Compound  System  Functional  Remark  Result
fluorinated monoclinic HfO2(-111), with 18.3 F per nm², then modified (O replaced by 2 F: 2.3 per nm²)  recoil ejection of HfF2 from the surface, outward-normal kick to HfF$_2$ (5× Hf-F surface bonds, Hf at −1.52 Å relative to the highest atom), 1.31 nm² cell area, 0 K, one trajectory, 10.04 eV recoil, fragment comprising the kicked atoms and ligands that remained bound to them, less any that dissociated  r2SCAN molecular dynamics  may be off, as the trajectory didn't conserve energy well  kinetic energy of the departing fragment along the normal (at 20.04 fs) 8.55 eV; kinetic energy of the departing fragment along the normal (at 38.04 fs) 6.44 eV; kinetic energy of the departing fragment along the normal (at 59.04 fs) 4.24 eV; kinetic energy of the departing fragment along the normal (at 89.04 fs) 2.17 eV; kinetic energy of the departing fragment along the normal (at 130.93 fs) 1.91 eV; kinetic energy of the departing fragment along the normal (at 177.77 fs) 1.34 eV
gaseous AlMe2(AsH3)  name: (arsine)dimethylaluminium  binary-encounter-Bethe (BEB) theory on G0W0 levels//ωB97X-D3(BJ)  this method missed its lab check  peak total electron-impact ionization cross section 16.4 Å²